Simulation summary

Calculations on the AgAuHf (110) surface [P4/mmm] (9.9 Å film) with DFT (r2SCAN) yield a surface formation energy of 1.27 J/m2.
Calculations on the Cr$_3$Mo$_4$ (100) surface [I4/mmm] (6.0 Å film) with HISS (remark: doubtful: it includes the strain energy of another functional's geometry) yield a surface formation energy of 3.72 J/m2.
Calculations on the GaAg$_2$PdY$_4$ (10$\bar{1}$0) surface [R$\bar{3}$m] (4.3 Å film) with HISS (remark: doubtful: it includes the strain energy of another functional's geometry) yield a surface formation energy of 1.19 J/m2.
With DFT-PBEsol, we obtain for the Zn$_2$AgLa (110) surface [Fm$\bar{3}$m] (7.2 Å film) a surface formation energy of 0.97 J/m2.
Calculations on the (010) surface of CdHg2Zn2Se5 [Imm2] (4.2 Å film) with DFT-PBEsol yield a surface formation energy of 0.24 J/m2.
With PET-OMat-S+D3(BJ) (machine-learned potential), we obtain for the (100) surface of BeOsSi [I4mm] (8.9 Å film) a surface formation energy of 3.45 J/m2.
Calculations on the (001) surface of InHBr [C2/m] (13.4 Å film) with rev-vdW-DF2 yield a surface formation energy of 0.16 J/m2.
Calculations on the (010) surface of Ti3Mo2Pt [Cmmm] (13.2 Å film) with MS-PBEl (remark: doubtful: it includes the strain energy of another functional's geometry) yield a surface formation energy of 2.26 J/m2.
With SG4, we obtain for the Pd$_5$Rh (010) surface [Cmmm] (11.6 Å film) (remark: doubtful: it includes the strain energy of another functional's geometry) a surface formation energy of 1.90 J/m2.
With DFT (r2SCAN), we obtain for the Zr$_8$La (001) surface [I4/mmm] (6.8 Å film) a surface formation energy of 1.37 J/m2.
With DFT (r2SCAN), we obtain for the HgMnRb$_2$Cl$_6$ (100) surface [Fm$\bar{3}$m] (14.4 Å film) (remark: not the ground state) a surface formation energy of 0.25 J/m2.
Calculations on the B$_4$P$_3$As (11$\bar{2}$0) surface [P3m1] (6.5 Å film) with DFT (LDA) (remark: doubtful: it includes the strain energy of another functional's geometry) yield a surface formation energy of 1.87 J/m2.
Calculations on the BaSrCdPBi (100) surface [Cmc2$_1$] (4.6 Å film) with PET-OMat-S (machine-learned potential) yield a surface formation energy of 0.53 J/m2.
With PET-OMat-S (machine-learned potential), we obtain for the W$_3$TaN$_4$ (11$\bar{2}$0) surface [P$\bar{6}$m2] (4.3 Å film) a surface formation energy of 2.02 J/m2.
Calculations on the (100) surface of ZrTaC2 [P4/nmm] (8.0 Å film) with PET-MAD-S 1.6 (machine-learned potential) yield a surface formation energy of 3.49 J/m2.
Calculations on the Zn$_2$RuY (100) surface [I4/mmm] (8.0 Å film) with hybrid DFT (HSE06) (remark: doubtful: it includes the strain energy of another functional's geometry) yield a surface formation energy of 1.38 J/m2.
With hybrid DFT (HSE06), we obtain for the NbHf$_4$N$_4$ (001) surface [I4/m] (9.1 Å film) (remark: doubtful: it includes the strain energy of another functional's geometry) a surface formation energy of 1.72 J/m2.
With hybrid DFT (HSE06), we obtain for the PdMg$_3$ (11$\bar{2}$0) surface [P6$_3$/mmc] (9.2 Å film) (remark: doubtful: it includes the strain energy of another functional's geometry) a surface formation energy of 0.89 J/m2.
With DFT (r2SCAN), we obtain for the GaCuPt$_2$ (100) surface [I4/mmm] (4.0 Å film) a surface formation energy of 1.80 J/m2.
Calculations on the Sc$_5$GeTe$_5$ (100) surface [C2/m] (6.0 Å film) with DFT (r2SCAN) yield a surface formation energy of 1.02 J/m2.
Calculations on the ZnScY$_2$ (110) surface [P4mm] (7.3 Å film) with WC (remark: doubtful: it includes the strain energy of another functional's geometry) yield a surface formation energy of 1.25 J/m2.
With r2SCAN+D3(BJ), we obtain for the (101) surface of CsCuF3 [P4/mbm] (11.7 Å film) (remark: doubtful: it includes the strain energy of another functional's geometry) a surface formation energy of 0.48 J/m2.
With DFT-PBEsol, we obtain for the MoTaSi$_2$C$_4$ (11$\bar{2}$0) surface [P3m1] (6.3 Å film) a surface formation energy of 2.27 J/m2.
With SevenNet-0 (machine-learned potential), we obtain for the (101) surface of MgSc3Fe2 [P4/mmm] (11.9 Å film) a surface formation energy of 1.36 J/m2.
With DFT-PBEsol, we obtain for the Hf$_2$Te$_3$ (11$\bar{2}$0) surface [R$\bar{3}$] (10.3 Å film) a surface formation energy of 0.66 J/m2.
With r2SCAN+D3(BJ), we obtain for the In$_2$CuAgSe$_4$ (100) surface [I$\bar{4}$2m] (8.9 Å film) a surface formation energy of 0.97 J/m2.
Calculations on the (100) DyNi₂Ge₂ surface [I4/mmm] (4.0 Å thick) with PET-OMat-S (machine-learned potential) yield a surface formation energy of 1.22 J/m2.
With HSE03, we obtain for the RuTi$_4$ (10$\bar{1}$0) surface [R$\bar{3}$m] (6.4 Å film) (remark: doubtful: it includes the strain energy of another functional's geometry) a surface formation energy of 2.55 J/m2.
Calculations on the OsLaRa$_2$O$_6$ (110) surface [Fm$\bar{3}$m] (6.1 Å film) with DFT-PBEsol (remark: not the ground state) yield a surface formation energy of 1.08 J/m2.
With WC, we obtain for the AlPtTa (110) surface [F$\bar{4}$3m] (6.4 Å film) (remark: doubtful: it includes the strain energy of another functional's geometry) a surface formation energy of 2.68 J/m2.
Calculations on the Ag$_3$Au (010) surface [C2/m] (7.2 Å film) with DFT-PBEsol yield a surface formation energy of 1.21 J/m2.
Calculations on a (001)-oriented surface of weissbergite (TlSbS$_2$) (11.2 Å film) with PET-MAD-S 1.6 (machine-learned potential) yield a surface formation energy of 0.16 J/m2.